First-principles data

At the HSE06 ΔSCF on r²SCAN+rVV10 geometries level, a surface Zn atom (bonded to 4 O, and to 2 O of the adsorbate; 1.2 Å below the adsorbate-free surface's top heavy atom) beside reacted acetylacetone (enol) (split into C5H7O2 (on Zn) and H (on O)) on hydroxylated wurtzite ZnO(10-10) with 3.0 terminal OH, 3.0 bridging OH and 3.0 H2O per nm² (θ = 0.75 nm⁻²) (remark: its calibration, in a metal, may not carry over; other products may be lower) shows a Zn 2p3/2 core-level binding energy (CLBE, from the surface's pre-adsorption vacuum level, aligned to one measured peak) of 1025.95 eV.